Simulation summary

r2SCAN+SOC run on scheelite-type ZrSiO4, conduction electrons (remark: The electrons are so heavy that they may hop rather than move in bands, which the calculation assumes) finished: thermopower S with 1e+18 carriers/cm³ at 900 K = -888 μV/K, thermopower S with 1e+19 carriers/cm³ at 900 K = -689 μV/K, thermopower S with 1e+20 carriers/cm³ at 900 K = -491 μV/K, thermopower S with 1e+21 carriers/cm³ at 900 K = -292 μV/K
r2SCAN meta-GGA run on GaAlTeO6 (P42nm), at 600 K finished: third-order anharmonic force in classically sampled thermal configurations as a percent of the harmonic force = 16, percentage contribution of four-phonon processes to the scattering of heat-carrying phonons = 5, 100 × κC/(κP + κC) = 6
r2SCAN meta-GGA run on Ba3PdSn2O9 (P-3m1, No. 164) finished: vibrational contribution to the free energy at 50 K = 52 meV atom⁻¹, vibrational contribution to the free energy at 100 K = 50 meV atom⁻¹, vibrational contribution to the free energy at 200 K = 37 meV atom⁻¹, vibrational contribution to the free energy at 298 K = 16 meV atom⁻¹, vibrational contribution to the free energy at 600 K = -88 meV atom⁻¹, vibrational contribution to the free energy at 1000 K = -284 meV atom⁻¹
r2SCAN+rVV10 run on K3AuO (Pm-3m, No. 221) finished: largest phonon frequency in the Brillouin zone = 325 cm^-1, maximum ωLO(Γ) = 317 cm^-1, average phonon frequency ⟨ω⟩ = 123 cm^-1, equivalent Debye temperature for the first phonon frequency moment = 235 K, width of the largest phonon bandgap = 41 cm^-1, zero-point energy (ZPE) = 22.8 meV atom⁻¹
HSE06+SOC run on TiGe2O6 (C2/c), holes finished: thermopower S with 1e+18 carriers/cm³ at 900 K = 826 μV/K, thermopower S with 1e+19 carriers/cm³ at 900 K = 628 μV/K, thermopower S with 1e+20 carriers/cm³ at 900 K = 430 μV/K, thermopower S with 1e+21 carriers/cm³ at 900 K = 233 μV/K
r2SCAN meta-GGA run on Mg2(BO3)F (Pnma, No. 62), temp. 600 K finished: median mean free path of heat-carrying phonons = 7.2 nm, median speed of heat-carrying phonons = 3.9 km/s, median lifetime of the phonons responsible for heat conduction = 1.7 ps
r2SCAN meta-GGA run on Cu2CdSiTeS3 (Cm, No. 8) finished: pressure coefficient dω/dp of the highest optical phonon = 8.5 cm-1/GPa, mode Grüneisen parameter γ(ω_max) = 1.26, smallest Gruneisen parameter of phonon modes at 50 cm-1 and above = -1.7, bulk modulus of elasticity = 71 GPa
r2SCAN+SOC run on BaCaTaN3 (Cmcm, No. 63), hole-type charge carriers finished: thermopower S with 1e+18 carriers/cm³ at 600 K = 765 μV/K, thermopower S with 1e+19 carriers/cm³ at 600 K = 567 μV/K, thermopower S with 1e+20 carriers/cm³ at 600 K = 370 μV/K, thermopower S with 1e+21 carriers/cm³ at 600 K = 182 μV/K
HSE06+SOC run on Y2MgTe4 (C2/m, No. 12) finished: intrinsic carrier concentration ni at T = 600 K = 3.3e+14 cm^-3, intrinsic carrier concentration ni at T = 900 K = 4.3e+16 cm^-3
r2SCAN meta-GGA run on CaBi2Ta2O9 (Cmc21, No. 36) finished: largest thickness-shear coupling k² = 26.2 %, maximum e31,f of a clamped film = 2.32 C m⁻², highest piezoelectric harvester figure of merit = 9.3 GPa
r2SCAN meta-GGA run on NH4BPO4F (P213, No. 198) (remark: has imaginary modes) finished: phonon ω_min (imaginary modes negative) = -36 cm^-1, largest phonon frequency in the Brillouin zone = 3508 cm^-1, maximum ωLO(Γ) = 3508 cm^-1
r2SCAN+rVV10 and PBEsol+U run on MnGa2TeSe3 (P1, No. 1) finished: largest longitudinal piezoelectric stress constant = 0.13 C m⁻², longitudinal d_max = 2.1 pC/N, highest piezoelectric d constant for shear deformation = 4.8 pC/N, unsigned hydrostatic piezo coefficient dh = 0.3 pC/N, maximum longitudinal piezoelectric voltage coefficient = 22.4 mV m/N, largest electromechanical coupling k_t² = 0.2 %